At the vdW-DF level, ZnPbO2 (Pnma) (under 8 GPa) shows a theoretical minimum direct band gap of 1.677 eV.
At the AK13 level, TaLu2LiO6 (P21/c) shows a theoretical minimum direct band gap of 4.822 eV.
According to r2SCAN+SOC, MgZn4SSe4 (R3m) (at 1.5 GPa) has a theoretical minimum direct band gap of 1.989 eV.
According to hybrid DFT (HSE06), Pb4BeSSe4 (R3m) has a theoretical minimum direct band gap of 1.817 eV and a harmonic mean of the directional hole effective masses of 0.593 mₑ.
According to DFT (PBEsol), Cu2SrS2 (P-3m1) has a theoretical minimum direct band gap of 0.926 eV.
At the HSEsol level, CdLiKTe2 (P3m1) shows a theoretical minimum direct band gap of 1.618 eV.
At the DFT (r2SCAN) level, Ca2SbN3 (C2/c) shows a theoretical minimum direct band gap of 1.713 eV.
According to r2SCAN+D4, Al6PAs5 (C222) (biaxially strained by +1.5% in the (001) plane, cell otherwise fixed) has a theoretical minimum direct band gap of 1.747 eV.
According to hybrid DFT (HSE06), SrRa4O5 (I4/m) has a theoretical minimum direct band gap of 3.301 eV and a harmonic mean of the directional hole effective masses of 0.872 mₑ.
According to DD-RSH-CAM+SOC, SbClBr2 (P1) has a theoretical minimum direct band gap of 4.768 eV.
According to DFT (LDA), SnZn2SiAs3P (P1) has a theoretical minimum direct band gap of 0.611 eV.
At the GLLB-SC level, NbAlBa2O6 (Fm-3m) shows a theoretical minimum direct band gap of 5.391 eV.
At the QSGW level, Al2RuTi (F-43m) shows a theoretical minimum direct band gap of 0.810 eV.
According to hybrid DFT (HSE06), kesterite SnZnCu2S4 (biaxially strained by +1.2% in the (001) plane) has a theoretical minimum direct band gap of 1.250 eV.
According to HSEsol, LuFrS2 (P63/mmc) has a theoretical minimum direct band gap of 3.107 eV.
At the HSEsol+SOC level, TiCu3LiTe4 (P-43m) (biaxially strained by +1.5% in the (111) plane) shows a theoretical minimum direct band gap of 2.087 eV, an energy relative to the unstrained structure of 2.040 meV atom⁻¹ and an average in-plane stress (tensile positive) of 0.887 GPa.
According to LC-ωPBE, Sn3Pt4Ti4Si (Pmm2) (at the lattice parameters of Ti4Pt4Ge3Si) has a theoretical minimum direct band gap of 5.764 eV.
At the GW (G₀W₀@HSE06) level, SrKSb (F-43m) shows a theoretical minimum direct band gap of 2.644 eV.
At the WC level, K2NiF4-type Ca2SiO4 (+1.6% uniaxial deformation along [110]) shows a theoretical minimum direct band gap of 5.043 eV.
At the HSE06+D3 level, AlLuCl6 (C2) shows a theoretical minimum direct band gap of 6.260 eV.
At the B1WC level, AlIn4N5 (Imm2) (-1.2% uniaxial deformation along [010]) shows a theoretical minimum direct band gap of 1.025 eV.
According to HISS, Cu2SnS3 (Cc) (+1% uniaxial strain along [001]) has a theoretical minimum direct band gap of 1.395 eV, an energy relative to the unstrained structure of 0.533 meV atom⁻¹ and a uniaxial stress (tension positive) of 0.862 GPa.
At the DD-RSH-CAM level, AlNaGeO4 (I-4) shows a theoretical minimum direct band gap of 9.075 eV.
According to r2SCAN0, Cd3BeTe4 (R3m) has a theoretical minimum direct band gap of 2.787 eV.
At the DFT (r2SCAN) level, Ag2NaCl3 (I4/mmm) shows a theoretical minimum direct band gap of 3.252 eV.
At the DFT (r2SCAN) level, beta-AlCuO2 shows a theoretical minimum direct band gap of 0.819 eV.
At the PBE0 level, Al3In2P5 (I-4m2) (under 3 GPa) shows a theoretical minimum direct band gap of 2.752 eV.
At the optB86b-vdW level, wulfenite (MoPbO4) (I41/a) shows a theoretical minimum direct band gap of 2.842 eV.
At the DD-r2SCANH level, Mg2PN3 (Cmc21) (+2% biaxial strain in the (100) plane) shows a theoretical minimum direct band gap of 6.742 eV.
According to hybrid DFT (HSE06), Ag2PAsO6 (P-1) has a theoretical minimum direct band gap of 2.518 eV.
At the RS-DDH level, Sr2OPo (P4/nmm) (shear strain of +4.5% between the [001] and [110] directions) shows a theoretical minimum direct band gap of 2.931 eV.
According to hybrid DFT (HSE06), Cd2HgSSe2 (P3m1) has a theoretical minimum direct band gap of 0.821 eV and a harmonic mean of the directional hole effective masses of 0.203 mₑ.